Calculated properties

Q: What does RPBE give for diffusion of the pair of substitutional B and a vacancy on Si sites along the coincidence interface of Si-terminated NiSi2(111) with O-terminated α-quartz SiO2(0001) (7:4 supercell match, relative rotation 19.1°, with the strain (2.4% and 2.4%) applied to SiO2) (remark: the same calculation in r2SCAN missed its lab check; an idealized interface)?
A: The ΔE_seg (reference: same defect in bulk NiSi2, negative = segregation favored) is -0.94 eV.